DFT results

[HSE06 on r2SCAN geometries] amorphous oxide of In and Zn in the atomic ratio 1:5, Zn atom (bonded to 5 O at 2.02 to 2.28 Å), sample 2, generated by quenching, no defect introduced (remark: such values missed their lab check; a learned potential made the glass): quadrupole coupling C_Q of ⁶⁷Zn = 17.1 MHz
[HSE06 on r2SCAN geometries] amorphous oxide of In and Zn in the atomic ratio 1:3, Zn atom (bonded to 4 O at 1.97 to 2.10 Å), sample 3, generated by quenching, no defect introduced (remark: such values missed their lab check; a learned potential made the glass): quadrupole coupling C_Q of ⁶⁷Zn = 16.7 MHz
[HSE06 on r2SCAN geometries] non-crystalline In–Ga–Zn oxide with [In]:[Ga]:[Zn] = 4:2:3, Zn atom (bonded to 4 O at 1.86 to 2.13 Å), sample 6, generated by quenching, no defect introduced (remark: such values missed their lab check; a learned potential made the glass): quadrupole coupling C_Q of ⁶⁷Zn = 30.9 MHz
[r2SCAN] amorphous InGaZnO4, Zn atom (bonded to 4 O; 2.45 Å from the defect) at interstitial H (charge +1; as a hydroxyl; nearest metals Zn at 2.5 Å, Zn at 2.5 Å, In at 2.6 Å, Zn at 2.7 Å and Ga at 3.1 Å) (remark: such values missed their lab check; a learned potential made the glass; includes a lasting rearrangement of the glass; the sign means little, as η is near 1): quadrupole coupling C_Q of ⁶⁷Zn = 29.7 MHz, field-gradient asymmetry η = 0.94
[LAK on r2SCAN geometries] non-crystalline In–Ga–Zn oxide with [In]:[Ga]:[Zn] = 2:2:1, Zn atom (bonded to 6 O; to 5 O without the defect; 3.92 Å from the defect) at interstitial H (charge +1; as a hydroxyl; nearest metals Ga at 2.2 Å, Ga at 2.5 Å, Ga at 2.7 Å, In at 2.8 Å and Ga at 3.3 Å) (remark: such values missed their lab check; a learned potential made the glass): quadrupole coupling C_Q of ⁶⁷Zn = -23.9 MHz
[HSE06 on r2SCAN geometries] non-crystalline In–Ga–Zn oxide with [In]:[Ga]:[Zn] = 2:1:3, Zn atom (bonded to 4 O; to 5 O without the defect; 3.03 Å from the defect) at an O vacancy holding two H (charge 0; as two H on metals; the missing O was bonded to 1 In and 2 Zn; nearest metals Zn at 2.2 Å, In at 2.2 Å, Zn at 2.4 Å, In at 2.9 Å and Zn at 3.2 Å) (remark: such values missed their lab check; a learned potential made the glass): quadrupole coupling C_Q of ⁶⁷Zn = -14.4 MHz
[LAK on r2SCAN geometries] amorphous In-Zn oxide (In:Zn = 1:1), Zn atom (bonded to 4 O at 1.91 to 2.10 Å), defect-free, quenched sample 4 (remark: such values missed their lab check; a learned potential made the glass): quadrupole coupling C_Q of ⁶⁷Zn = 27.7 MHz
[HSE06 on r2SCAN geometries] non-crystalline In–Ga–Zn oxide with [In]:[Ga]:[Zn] = 1:2:1, Zn atom (bonded to 4 O; 3.60 Å from the defect) at interstitial H (charge -1; as a hydroxyl; nearest metals Zn at 2.3 Å, Zn at 2.4 Å, Ga at 2.5 Å, In at 2.7 Å and In at 3.0 Å) (remark: such values missed their lab check; a learned potential made the glass; metals trap two of the electrons, and in HSE06 such forms are almost never as stable as charge +1): quadrupole coupling C_Q of ⁶⁷Zn = 23.0 MHz
[LAK on r2SCAN geometries] non-crystalline In–Ga–Zn oxide with [In]:[Ga]:[Zn] = 4:1:1, Zn atom (bonded to 4 O; 2.71 Å from the defect) at an O vacancy holding two H (charge +2; as one H on metal and a hydroxyl; the missing O was bonded to 3 In and 1 Ga; nearest metals In at 2.2 Å, In at 2.2 Å, In at 2.3 Å, Ga at 2.4 Å and In at 3.1 Å) (remark: such values missed their lab check; a learned potential made the glass): quadrupole coupling C_Q of ⁶⁷Zn = 15.8 MHz
[LAK on r2SCAN geometries] amorphous Ga-Zn oxide (Ga:Zn = 1:1), Zn atom (bonded to 5 O at 1.97 to 2.24 Å), defect-free, quenched sample 2 (remark: such values missed their lab check; a learned potential made the glass): quadrupole coupling C_Q of ⁶⁷Zn = 23.9 MHz
[r2SCAN] amorphous oxide of In and Zn in the atomic ratio 1:2, Zn atom (bonded to 5 O; to 4 O without the defect; 2.53 Å from the defect) at interstitial H (charge -1; as a hydroxyl; nearest metals Zn at 2.5 Å, Zn at 2.5 Å, Zn at 2.6 Å, Zn at 2.6 Å and In at 2.7 Å) (remark: such values missed their lab check; a learned potential made the glass; it may ionize in a larger cell; metals trap two of the electrons, and in HSE06 such forms are almost never as stable as charge +1): quadrupole coupling C_Q of ⁶⁷Zn = -12.4 MHz, field-gradient asymmetry η = 0.45
[LAK on r2SCAN geometries] non-crystalline In–Ga–Zn oxide with [In]:[Ga]:[Zn] = 1:1:4, Zn atom (bonded to 4 O; 3.51 Å from the defect) at interstitial H (charge -1; as H on metal; nearest metals Zn at 1.7 Å, Zn at 1.7 Å, In at 2.8 Å, Ga at 3.0 Å and Zn at 3.4 Å) (remark: such values missed their lab check; a learned potential made the glass; usually not the lowest form at this charge): quadrupole coupling C_Q of ⁶⁷Zn = 20.5 MHz
[r2SCAN] amorphous oxide of Ga and Zn in the atomic ratio 1:2, Zn atom (neighbours O at 1.87, 1.93, 2.04 and 2.14 Å; nearest metal Ga at 2.83 Å; 2.54 Å from the defect) at an O vacancy (charge +2; the missing O was bonded to 1 Ga and 2 Zn; nearest metals Zn at 2.1 Å, Ga at 2.5 Å, Zn at 2.5 Å, Ga at 2.6 Å and Ga at 3.7 Å) (remark: such values missed their lab check; a learned potential made the glass): quadrupole coupling C_Q of ⁶⁷Zn = 28.0 MHz, field-gradient asymmetry η = 0.82
[r2SCAN] non-crystalline In–Ga–Zn oxide with [In]:[Ga]:[Zn] = 2:1:2, Zn atom (bonded to 4 O; 3.61 Å from the defect) at interstitial H (charge -1; as H on metal; nearest metals In at 1.8 Å, In at 2.0 Å, In at 3.0 Å, Ga at 3.0 Å and Zn at 3.2 Å) (remark: such values missed their lab check; a learned potential made the glass; usually not the lowest form at this charge): quadrupole coupling C_Q of ⁶⁷Zn = -14.3 MHz, field-gradient asymmetry η = 0.22
[LAK on r2SCAN geometries] non-crystalline In–Ga–Zn oxide with [In]:[Ga]:[Zn] = 1:1:2, Zn atom (bonded to 4 O; 2.91 Å from the defect) at interstitial H (charge -1; as a hydroxyl; nearest metals Zn at 2.3 Å, Zn at 2.5 Å, Zn at 2.6 Å, In at 2.9 Å and Zn at 2.9 Å) (remark: such values missed their lab check; a learned potential made the glass; it may ionize in a larger cell; metals trap two of the electrons, and in HSE06 such forms are almost never as stable as charge +1; includes a lasting rearrangement of the glass): quadrupole coupling C_Q of ⁶⁷Zn = 19.2 MHz
[LAK on r2SCAN geometries] non-crystalline In–Ga–Zn oxide with [In]:[Ga]:[Zn] = 3:1:2, Zn atom (bonded to 4 O; 3.82 Å from the defect) at an O vacancy holding one H (charge -1; as H on metal; the missing O was bonded to 2 In, 1 Ga and 1 Zn; nearest metals Zn at 1.9 Å, Ga at 2.0 Å, In at 2.1 Å, In at 2.4 Å and Ga at 3.4 Å) (remark: such values missed their lab check; a learned potential made the glass; it may ionize in a larger cell; metals trap two of the electrons, and in HSE06 such forms are almost never as stable as charge +1): quadrupole coupling C_Q of ⁶⁷Zn = -20.2 MHz
[r2SCAN] amorphous Ga-Zn oxide (Ga:Zn = 2:1), Zn atom (bonded to 4 O; 3.23 Å from the defect) at an O vacancy holding one H (charge -1; as H on metal; the missing O was bonded to 2 Ga and 1 Zn; nearest metals Ga at 1.4 Å, Zn at 1.5 Å, Ga at 2.1 Å, Zn at 3.1 Å and Ga at 3.3 Å) (remark: such values missed their lab check; a learned potential made the glass; metals trap two of the electrons, and in HSE06 such forms are almost never as stable as charge +1): quadrupole coupling C_Q of ⁶⁷Zn = 24.8 MHz, field-gradient asymmetry η = 0.63
[r2SCAN] amorphous In-Ga-Zn oxide (In:Ga:Zn = 5:1:6), Zn atom (bonded to 4 O; 1.82 Å from the defect) at an O vacancy (charge +2; the missing O was bonded to 1 In and 3 Zn; nearest metals Zn at 1.8 Å, Zn at 2.4 Å, Zn at 2.5 Å, Zn at 2.9 Å and In at 3.2 Å) (remark: such values missed their lab check; a learned potential made the glass): quadrupole coupling C_Q of ⁶⁷Zn = 12.4 MHz, field-gradient asymmetry η = 0.66
[r2SCAN] non-crystalline In–Ga–Zn oxide with [In]:[Ga]:[Zn] = 2:1:1, Zn atom (bonded to 4 O at 1.96 to 2.12 Å), sample 6, generated by quenching, no defect introduced (remark: such values missed their lab check; a learned potential made the glass): quadrupole coupling C_Q of ⁶⁷Zn = -24.0 MHz, field-gradient asymmetry η = 0.66
[LAK on r2SCAN geometries] amorphous oxide of Ga and Zn in the atomic ratio 1:5, Zn atom (bonded to 4 O; 3.97 Å from the defect) at an O vacancy holding two H (charge +2; as one H on metal and a hydroxyl; the missing O was bonded to 4 Zn; nearest metals Zn at 2.1 Å, Zn at 2.2 Å, Zn at 2.3 Å, Zn at 2.8 Å and Zn at 3.7 Å) (remark: such values missed their lab check; a learned potential made the glass): quadrupole coupling C_Q of ⁶⁷Zn = 19.2 MHz
[LAK on r2SCAN geometries] non-crystalline In–Ga–Zn oxide with [In]:[Ga]:[Zn] = 10:1:1, Zn atom (bonded to 4 O; 2.31 Å from the defect) at interstitial H (charge -1; as H on metal; nearest metals In at 1.7 Å, In at 2.2 Å, Zn at 2.3 Å, Zn at 3.4 Å and In at 3.5 Å) (remark: such values missed their lab check; a learned potential made the glass; usually not the lowest form at this charge; includes a lasting rearrangement of the glass): quadrupole coupling C_Q of ⁶⁷Zn = 17.6 MHz